r2SCAN + T-matrix and Boltzmann transport run on 4H-SiC (P63mc), V on Si's site, 4H polytype, quasi-cubic (k) Si site, charge +1, no free-carrier scattering, averaged over directions (remark: this method missed its lab check on dopants that give free carriers; the defect's scattering is probably a little low) finished: defect concentration nd that lowers κL by 10% at room temperature = 8.9e+18 cm^-3, defect concentration nd that lowers κL by 50% at room temperature = 1.7e+20 cm^-3